WRh2Al3 (P4/mmm) was studied in DFT-HSE06, where its density of states within about 0.2 eV of the Fermi level equals 0.342 states/eV per atom.
Within Stillinger-Weber (force field), CdZn3Te4 (P-4m2) is found to have a volume of 30 Å³ per atom.
Within DFT-r2SCAN, U3RuRh2Sn3 (P-6) (+0.5% biaxial strain parallel to (0001)) is found to have a net moment of 0.7 μB per atom.
Within DD-RSH-CAM, C18Br6 (Fdd2) is found to have a calculated smallest direct gap of 2.567 eV.
MnCu4S5 (I-4) (-1% biaxial strain parallel to (001)) was studied in DFT-PBEsol, where its density of states within about 0.2 eV of the Fermi level equals 0.439 states/eV per atom, its spin polarisation near the Fermi level equals 41.06 %, its largest spin moment on one atom equals 1.543 μB, its energy relative to the unstrained cell equals 0.914 meV/atom and its mean in-plane stress, positive in tension equals -0.795 GPa.
CsSr2BiO5 (Immm) was studied in SevenNet-l3i5 (machine-learned potential), where its volume equals 18 Å³ per atom.
Within DFT-HSE06, Y2PdZnO6 (R-3) is found to have an energy of formation of -2.3 eV per atom.
Within DFT-PBEsol, Sn3Ge2Si7 (P3m1) is found to have a volume of 24 Å³ per atom.
Within DFT-HSE06, K2PdHg2Cl8 (C2/m) (+3% biaxial strain in the (100) plane, other dimensions held) is found to have a mean distance to the nearest neighbour of 2.466 Å, a shortest distance from K to its first shell of neighbours of 3.327 Å and a longest distance from K to its first shell of neighbours of 4.207 Å.
Within DFT-r2SCAN, Ru4Pt2NiAl7 (C2/m) is found to have a density of states within about 0.4 eV of the Fermi level of 0.193 states/eV per atom.
Within DFT-PBEsol, ScPt2Zn (Fm-3m) is found to have a density of 13.32 g/cm³, a mean distance to the nearest neighbour of 2.726 Å, a lattice constant a of 6.295 Å and a mean distance from the Pt site to its 8 nearest neighbours of 2.726 Å.
In the lab, unstrained Se0.5Te0.5 (alloy, P3121) shows an optical gap of 0.75 eV (approximate, nominal composition, optical absorption). Within MN12-SX, SeTe (C2/m) (-1% biaxial strain parallel to (001)) is found to have a calculated band gap of 0.0 eV.